Simulation summary

Formula & Space group & System & Method & Remark & Result \\
\hline
Mo4La3O16F & P-1, triclinic & Nb_{Mo} defect, site 2i at 0.31 0.09 0.01 & r2SCAN with HSE06 band edges & further charges may be stable & zero phonon line (electron capture at charge 0) 3.82 eV; relaxation energy (electron capture at charge 0) 1.36 eV; mean phonon energy (electron capture at charge 0) 52 meV; lower bound on the Huang Rhys factor (electron capture at charge 0) 26.0; classical barrier to nonradiative capture (electron capture at charge 0) 1.12 eV; emission peak if radiative (electron capture at charge 0) 2.46 eV \\
As2SeS2 & P21/c, monoclinic & V_{As} defect, site 4e at 0.29 0.67 0.98 & r2SCAN+rVV10 with HSE06 band edges & - & zero phonon line (electron capture at charge 0) 0.98 eV; relaxation energy (electron capture at charge 0) 0.68 eV \\
anatase (TiO2) & - & Be_{Ti} defect & r2SCAN with HSE06 band edges & further charges may be stable & zero phonon line (electron capture at charge +1) 2.08 eV; relaxation energy (electron capture at charge +1) 1.22 eV; mean phonon energy (electron capture at charge +1) 83 meV; classical barrier to nonradiative capture (electron capture at charge +1) 0.15 eV; emission peak if radiative (electron capture at charge +1) 0.86 eV; emission width at 300 K (electron capture at charge +1) 0.78 eV \\
WYN3 & C2/c, monoclinic & W_{N} defect, site 8f at 0.13 0.24 0.15 & r2SCAN with HSE06 band edges & further charges may be stable & zero phonon line (hole capture at charge +1) 1.86 eV; relaxation energy (hole capture at charge +1) 0.38 eV; mean phonon energy (hole capture at charge +1) 67 meV; classical barrier to nonradiative capture (hole capture at charge +1) 1.45 eV; emission peak if radiative (hole capture at charge +1) 1.48 eV; emission width at 300 K (hole capture at charge +1) 0.40 eV \\
chalcopyrite AgGaS2 & I-42d & interstitial S & HSE06 & - & zero phonon line (electron capture at charge +1) 1.92 eV; relaxation energy (electron capture at charge +1) 0.31 eV; mean phonon energy (electron capture at charge +1) 43 meV; lower bound on the Huang Rhys factor (electron capture at charge +1) 7.3; classical barrier to nonradiative capture (electron capture at charge +1) 2.08 eV; emission peak if radiative (electron capture at charge +1) 1.61 eV \\
AgI3O8 & Pnc2, orthorhombic & F_{O} defect, site 4c at 0.08 0.25 0.41 & r2SCAN with HSE06 band edges & - & zero phonon line (electron capture at charge 0) 2.06 eV; relaxation energy (electron capture at charge 0) 0.83 eV; mean phonon energy (electron capture at charge 0) 43 meV; classical barrier to nonradiative capture (electron capture at charge 0) 0.46 eV; emission peak if radiative (electron capture at charge 0) 1.23 eV; emission width at 300 K (electron capture at charge 0) 0.54 eV \\
Ga2CaSe4 & Fddd, orthorhombic & F_{Se} defect, site 32h at 0.0 0.09 0.25 & r2SCAN with HSE06 band edges & - & zero phonon line (hole capture at charge -1) 1.76 eV; relaxation energy (hole capture at charge -1) 1.25 eV; mean phonon energy (hole capture at charge -1) 16 meV; lower bound on the Huang Rhys factor (hole capture at charge -1) 77.9; classical barrier to nonradiative capture (hole capture at charge -1) 0.05 eV \\
AlPd2Hf2Sb & I-42d, tetragonal & V_{Al} defect & r2SCAN with HSE06 band edges & - & zero phonon line (electron capture at charge +1) 0.37 eV; relaxation energy (electron capture at charge +1) 0.10 eV; mean phonon energy (electron capture at charge +1) 14 meV; lower bound on the Huang Rhys factor (electron capture at charge +1) 7.4; classical barrier to nonradiative capture (electron capture at charge +1) 0.17 eV; emission peak if radiative (electron capture at charge +1) 0.27 eV \\